Calculations on the band of the bend of SH bonded to Hf (mixed with the bend of OH bonded to Hf and Si; one mode per cell) at the reacting site after the step O-Hf(OMe)3* + H2S → O-Hf(OMe)2(SH)* + MeOH (earlier: Hf(OMe)4 monomer binds at O-H and loses OMe as MeOH) on α-cristobalite SiO₂(101) surface with 4.9 single silanol groups per nm² (simulation cell of 1.6 nm²) with r2SCAN+rVV10 (remark: such values missed their lab check in r2SCAN+rVV10; the product may have lower forms; less sure, as it couples to atoms that were held) yield an ω_harm of 535 cm-1.